Computed values

Q: What does r2SCAN+rVV10 give for an isolated W adatom on TiN(111) with O adsorbed at full coverage on the would-be N sites of the next layer (remark: this method missed its lab check on barriers; an idealized termination)?
A: The lowest-barrier direction's hop activation energy is 1.340 eV.

Q: What does r2SCAN+rVV10 give for a Cu self-adatom on Cu(100) with 25 at.% Sb in the outermost layer (remark: not checked against measurements; the adatom is metastable, as it's lower once it enters or rearranges the surface; the added element's arrangement is assumed)?
A: The lowest-barrier direction's hop activation energy is 0.414 eV and the energy barrier for the exchange mechanism with a surface atom is 0.187 eV.

Task: estimate the r2SCAN+rVV10 result for one W atom coadsorbed with 0.25 monolayer of S on Ru(0001) (remark: not checked against measurements; the added element's arrangement is assumed).
Answer: lowest-barrier direction's hop activation energy 1.034 eV

Q: What does RPBE give for a single Mo adatom on fcc Co(100) (remark: the same calculation in r2SCAN+rVV10 missed its lab check on barriers)?
A: The lowest-barrier direction's hop activation energy is 0.679 eV and the energy barrier for the exchange mechanism with a surface atom is 0.613 eV.